Computed values

[EAM (force field)] Pt-Co-Ni compound PtCo3Ni (R3m) (remark: without LO-TO splitting): highest zone-center phonon = 300 cm⁻¹
[DFT-PBEsol] BaIn2SnO6 (R-3) (remark: without LO-TO splitting): highest zone-center phonon = 546 cm⁻¹
[DFT-r2SCAN] Mg3Hg2STe4 (R3m) (remark: without LO-TO splitting): highest zone-center phonon = 292 cm⁻¹
[PET-OMat-S (machine-learned potential)] Y-Ni compound YNi2 (Fd-3m) (remark: without LO-TO splitting): highest zone-center phonon = 254 cm⁻¹
[SevenNet-0 (machine-learned potential)] Sc-Os-Ag compound Sc2OsAg (P4/mmm) (remark: without LO-TO splitting): highest zone-center phonon = 258 cm⁻¹
[DFT-PBEsol] lithium bismuth antimonide Li9BiSb2 (Immm) (remark: without LO-TO splitting): highest zone-center phonon = 399 cm⁻¹
[MACE-MPA-0 (machine-learned potential)] HfAl3C3Si (R3m) (remark: without LO-TO splitting): highest zone-center phonon = 585 cm⁻¹
[rVV10] NbPtSe2Te2 (P-3m1) (remark: without LO-TO splitting): highest zone-center phonon = 233 cm⁻¹
[DFT-PBEsol] Sr2Pd3Ag4 (Fmmm) (remark: without LO-TO splitting): highest zone-center phonon = 230 cm⁻¹
[PET-OMat-S (machine-learned potential)] Ge3Sn4C5 (P3m1) (remark: without LO-TO splitting): highest zone-center phonon = 992 cm⁻¹
[PET-OMAD-S (machine-learned potential)] Ir-Ag compound Ir5Ag (P4/mmm) (remark: without LO-TO splitting): highest zone-center phonon = 204 cm⁻¹
[DFT-r2SCAN] Nb2RuTi3 (P63/mmc) (remark: without LO-TO splitting): highest zone-center phonon = 391 cm⁻¹